DFT results

Calculations on sodium hexafluorogallate (R3, no. 146) with r2SCAN yield a formation energy per atom of -3.01 eV per atom.
With r2SCAN, we obtain for Cs$_{4}$Li$_{3}$F$_{7}$ (C2/c, no. 15) a formation energy per atom of -2.99 eV per atom.